Calculated properties

compound; symmetry; case; functional; result
ScZr2Si2; P4/mbm; -; DFT (r2SCAN); formation energy -0.87 eV/atom
Li2SrZn2Si2; R-3m; -; DFT (r2SCAN); "contrast of the reflectance between polarisations at 633 nm 4 points; redness a* less yellowness b* 2.7"
YMg2In3; Pmmm; (103) facet; DFT-PBEsol; surface energy 0.80 J/m2
wolframite-type ScTaO4; P2/c; -; hybrid DFT (HSE06); formation energy -3.34 eV/atom
MnNi6Ge; P4/mmm; -; phonons alone in PBEsol, with the spins held in order, at 300 K; "phonon-limited mean free path of electrons at 300 K 15.7 nm; phonon-limited resistivity at 300 K 9.56 μΩ cm"
K2Ti4O9; C2/m; -; hybrid DFT (HSE06); magnetic moment 0.00 μB/atom
HfAsTe; Immm; -; DFT (r2SCAN); formation energy -0.90 eV/atom
In3AsSe3; Cm; -; r2SCAN+rVV10; "density 5.33 g/cm³; energy above competing phases 18 meV/atom; cohesive energy 3.30 eV/atom"
Pd4S; P-421c; -; r2SCAN, from the Fermi surface; mean plasma frequency 2.64 eV
Ac5GeTe4; I4/m; -; DFT-PBEsol; volume 35.7 Å³/atom
BaGe4O9; P-6c2; -; hybrid DFT (HSE06); calculated least direct gap 5.05 eV
Ba3Ir; P63/mcm; -; DFT (r2SCAN); "shear modulus 5 GPa; Young's modulus 13 GPa"